interstitial O at the Σ9 (221)[1-10] symmetric tilt grain boundary in diamond-cubic Si, most stable interstitial site, charge 0, one solute atom per 1.33 nm² by r2SCAN meta-GGA (remark: not checked against measurements) => E_seg relative to an interstitial site in bulk Si (negative if bound) -0.51 eV